K adsorbed on free-standing monolayer 1T-SnS2 was studied in dielectric-dependent range-separated hybrid r²SCAN, where its ground-state charge for electron chemical potential at midgap equals 1 e, its most positive thermodynamically stable charge equals 1 e and its most negative thermodynamically stable charge equals -1 e.
Within rev-vdW-DF2, CH3C(N)NCH2O adsorbed on the Cu(111) surface is found to have a minimum bond length from adsorbed-species nitrogen to surface copper of 1.93 Å, a minimum bond length from adsorbed-species oxygen to surface copper of 2.02 Å, a C-C bond length of the adsorbed species of 1.51 Å, a longest carbon-nitrogen bond length in the adsorbate of 1.46 Å and a C–O bond distance in the adsorbate of 1.42 Å.
An O atom (bonded to 3 In and 1 Ga at 1.87 to 2.53 Å) in a-InGaZnO4 obtained at a quenching rate of 270 K ps⁻¹ (melt-quench model no. 2, without defects) was studied in HSE06 on r²SCAN geometries (remark: such values missed their lab check; a learned potential made the glass), where its ¹⁷O QCC (C_Q) equals 3.16 MHz.
the gas-phase ion-pair formation e⁻ + EtCOOH → CH3CH2CO2⁺ (rearranged) + H⁻ + e⁻ (parent molecule: propionic acid) was studied in PBE0-D3(BJ)//ωB97X-D3(BJ) (remark: not checked against measurements), where its thermodynamic threshold (T = 0 K) equals 11.09 eV.
A surface O atom (bonded to Si, and to Ga of the adsorbate; 0.5 Å below the adsorbate-free surface's top heavy atom) beside reacted GaMe3 (split into C2H6Ga (on O) and CH3 (on Si)) on a-SiO2 (4.1 Si-CH3/nm²) (adsorption density 0.69 nm⁻²) was studied in r²SCAN+rVV10 (remark: one small patch, and a learned potential made the glass; other products may be lower), where its r(O-Si) equals 1.61 Å and its distance from surface O to the bonded Ga atom of the adsorbate equals 1.81 Å.
Within HISS, the hydrogen-oxygen pair (H_i–O_i) in beta-silicon nitride [P6_3/m, no. 176] (total magnetic moment 1 μB for q = 0 and 0 μB for q = -1, metastable configuration at q = -1) (remark: one charge is never the lowest (negative U)) is found to have a total mass-weighted distortion ΔQ (0/-1) of 3.19 amu^½ Å and a peak atomic displacement for the 0/-1 charge-state pair of 0.44 Å.
Within r²SCAN+SOC + Boltzmann transport with a constant mean free path, V3CAs [Cmcm] (r2SCAN structure, axes a < c < b) (remark: the same calculation in r2SCAN missed its lab check) is found to have a low-field Hall coefficient R0 for H ∥ a at T = 295 K of -1.30 ×10⁻¹⁰ m³/C, an ordinary low-field Hall coefficient RH for B ∥ b at 295 K (negative for electrons) of -0.702 ×10⁻¹⁰ m³/C, a low-field ordinary RH (295 K, H ∥ c) of -2.28 ×10⁻¹⁰ m³/C and a direction-averaged initial slope dρ_H/dB of the ordinary Hall resistivity at 295 K (negative if electron-like) of -1.43 ×10⁻¹⁰ m³/C.
Within rev-vdW-DF2, the reaction CH3CH(CH3)OH* → CH3C(CH3)OH* + H* on Co(0001) (remark: not checked against measurements) is found to have a reaction energy at infinite separation of the adsorbed species of 0.24 eV.
Zn on Si's site next to interstitial F in diamond cubic Si [Fd-3m] (charge +1, spin 1, about Cs symmetry, nucleus: Si with 3 Si at 2.32 to 2.34 Å and 1 Zn at 2.42 Å, 4.2 Å from the atom with the most spin, mean of 2 alike) was studied in HSE06 (remark: the ground state is unsure; not fully relaxed; sensitive to the k-mesh; the isotropic part lacks core polarization), where its ²⁹Si principal hyperfine coupling constant (smallest in magnitude) equals -4.60 MHz, its middle principal silicon-29 HFC value by magnitude equals -5.70 MHz and its largest-magnitude principal value of the ²⁹Si hyperfine tensor equals -54.1 MHz.
gaseous AlCl3(thf)⁺ (doublet, cation of: trichloro(tetrahydrofuran)aluminium) was studied in ωB97X-D3(BJ), where its largest Cl–Al–O bond angle equals 111 deg.
Within HSE06-D3(BJ)//r²SCAN+rVV10, the reaction Sn (second layer) + Si (top layer) → Sn (top layer) + Si (second layer) (direct exchange between the top two layers; the two bonded atoms swap places directly, with no adatom or vacancy to help) on biaxially strained H-covered Si(001)-(2×1), ε = −1.5% (surface cell area 2.29 nm²) (remark: not checked against measurements) is found to have a reaction energy (negative = exothermic) of -0.01 eV.
the gas-phase dissociation SbCl2I → SbCl2 + I was studied in CCSD(T)//ωB97X-D3(BJ) (remark: not checked against measurements), where its D_0 equals 2.10 eV.
An F atom (in F4HMoO; bonded to Mo; accepting an H bond from O; one of 3 alike) of the adsorbed product of the step O-MoF5* + H2O → O-MoF4(OH)* + HF (earlier: MoF6 binds at O-H and loses F as HF) on hydroxylated α-Al2O3(0001) (15.3 bridging OH/nm²) (adsorption density 0.73 nm⁻²) was studied in PBEsol ΔSCF on r²SCAN+rVV10 geometries (remark: not checked against measurements; the product may have lower forms; less sure, as electrons probably drifted into a level that the hole pulls down), where its F 1s CLS vs. Mo-bonded F in gas-phase MoF6 equals -3.63 eV.
Within ωB97M-V/SMD//B3LYP-D4, the first intermediate in the aqueous oxidation of the Ga-P bond of Ga(OH)2(H2O)-PH2 (a cluster model of GaP) by Cl2 (3 further explicit waters, etchant at 1 mol/L, multistep oxidation; at this point: with the bond whole and no new group other than water on the metal after the oxidant has split) is found to have a Ga(central)–P(leaving) Wiberg index of 0.59, an intrinsic atomic orbital (IAO) charge on the Ga center of 1.23 e and an intrinsic atomic orbital (IAO) charge of the departing phosphorus of 0.53 e.
RhH(PF3)4 adsorbed on the Rh(111) surface was studied in rev-vdW-DF2 (remark: an adsorbed state has a lower form, perhaps behind a barrier), where its ΔZPE_ads equals -0.01 eV, its net charge of the adsorbed species by Bader analysis equals -0.61 e, its ΔΦ_ads at an area of 1.57 nm² per adsorbate equals 0.34 eV and its highest harmonic vibrational frequency of the adsorbate equals 1230 1/cm.
A ruthenium interstitial defect in zinc-blende silicon carbide was studied in r²SCAN, where its shortest Ru–Si bond length, q = +2 equals 2.15 Å and its shortest Ru–Si bond length, q = +1 equals 2.15 Å.